DFT results

1. Al<sub>4</sub>NiRu<sub>4</sub>Ge (Cm, no. 8): r²SCAN+rVV10 (remark: doubtful: it includes the strain energy of another functional's geometry) E<sub>form</sub> -0.68 eV/atom
2. alpha-Ti (P6<sub>3</sub>/mmc, no. 194): rev-vdW-DF2 D(E) averaged from about 0.4 eV below to about 0.4 eV above E<sub>F</sub> 1.328 states/eV per atom
3. GeSi5 (C222): LDA calculated largest energy gap near the Fermi level 0.374 eV, calculated occupied-unoccupied gap 0.374 eV
4. HgCd<sub>2</sub>Te<sub>3</sub>(010) slab (Cc, no. 9), film thickness 6.9 Å: HISS EA 3.66 eV